DFT results

## polar orthorhombic (Pca21) Hf0.5Zr0.5O2 with Al on 3.12% of the cation sites and F on 1.56% of the anion sites, stress-free, one quasi-random Zr16Hf15AlO63F cell, uniform polarization reversal with the polar and spacer layers swapping roles
r²SCAN results
remark: not checked against measurements
relative energy of the reversed state (initial state = 0, dopants not redistributed): 14.5 meV per formula unit
half of the polarisation reversal 2P_s along the c-axis: 47.4 μC/cm²

## HfO$_2$:Si (polar orthorhombic, Pca2_1) with Si on 3.12% of cation sites and 1.56% of O sites vacant, the vacancies uncompensated, stress-free, one quasi-random Hf31SiO63 cell, uniform polarization reversal with the polar and spacer layers swapping roles
r²SCAN results
remark: not checked against measurements
relative energy of the reversed state (initial state = 0, dopants not redistributed): 26.2 meV per formula unit
half of the polarisation reversal 2P_s along the c-axis: 47.4 μC/cm²

## polar Pca2₁ phase of HfO$_2$ with 3.12 cat.% Mg and compensating vacancies on 1.56% of O sites, stress-free, one quasi-random Hf31MgO63 cell, uniform polarization reversal with the polar and spacer layers swapping roles
PBEsol results
remark: not checked against measurements
relative energy of the reversed state (initial state = 0, dopants not redistributed): 18.4 meV per formula unit
half of the polarisation reversal 2P_s along the c-axis: 51.4 μC/cm²

## polar orthorhombic Hf$_{0.5}$Zr$_{0.5}$O$_2$ (space group Pca2_1) with 6.25% of the cations replaced by Ga and 6.25% by Ta, stress-free, one quasi-random Hf14Zr14Ga2Ta2O64 cell, uniform polarization reversal with the polar and spacer layers swapping roles
r²SCAN results
remark: not checked against measurements
relative energy of the reversed state (initial state = 0, dopants not redistributed): 8.8 meV per formula unit
half of the polarisation reversal 2P_s along the c-axis: 46.5 μC/cm²

## Hf$_{0.5}$Zr$_{0.5}$O$_2$:Si (Pca2₁, Si on 6.25% of cation sites), (111) film at -1% biaxial strain, one quasi-random Hf15Zr15Si2O64 cell, uniform polarization reversal with the polar and spacer layers swapping roles
r²SCAN results
remark: not checked against measurements
relative energy of the reversed state (initial state = 0, dopants not redistributed): -3.7 meV per formula unit
half of the polarisation reversal 2P_s along the c-axis: 38.5 μC/cm²

## polar orthorhombic (Pca21) Hf0.5Zr0.5O2 with La on 3.12% of the cation sites, Y on 3.12% of the cation sites and compensating vacancies on 1.56% of the O sites, stress-free, one quasi-random Hf15Zr15LaYO63 cell, uniform polarization reversal with the polar and spacer layers swapping roles
r²SCAN+rVV10 results
remark: not checked against measurements
relative energy of the reversed state (initial state = 0, dopants not redistributed): 17.1 meV per formula unit
half of the polarisation reversal 2P_s along the c-axis: 47.9 μC/cm²

## polar orthorhombic (Pca21) ZrO2 with La on 6.25% of the cation sites and Nb on 6.25% of the cation sites, stress-free, one quasi-random Zr28La2Nb2O64 cell, uniform polarization reversal through the tetragonal structure
r²SCAN results
remark: not checked against measurements
relative energy of the reversed state (initial state = 0, dopants not redistributed): -5.8 meV per formula unit
half of the polarisation reversal 2P_s along the c-axis: 48.7 μC/cm²

## polar orthorhombic (Pca21) ZrO2 with Mg on 3.12% of the cation sites and compensating vacancies on 1.56% of the O sites, (001) film at +3% biaxial strain, one quasi-random Zr31MgO63 cell, uniform polarization reversal with the polar and spacer layers swapping roles
r²SCAN+rVV10 results
remark: not checked against measurements
relative energy of the reversed state (initial state = 0, dopants not redistributed): 9.2 meV per formula unit
half of the polarisation reversal 2P_s along the c-axis: 36.1 μC/cm²